First-principles data

L12 scandium trialuminide, titanium on the scandium site, Ti doping level: 12.5%
functional: r2SCAN+D3(BJ)
D(E) averaged from about 0.4 eV below to about 0.4 eV above E_F: 0.297 states/eV per atom

ordered Cd0.8Zn0.2Te (space group Imm2)
functional: bond-order (force field)
remark: without LO-TO splitting
highest optical phonon frequency at Γ: 230 cm^-1

Ba3CaF4Cl4 (space group I4mm)
functional: GGA-PBE
conduction-band effective mass: 0.63 m0

aluminum oxyfluoride (space group Pmmn), ultrathin sheet, number of layers: 3
functional: PBEsol+D3(BJ)
ionisation energy: 8.00 eV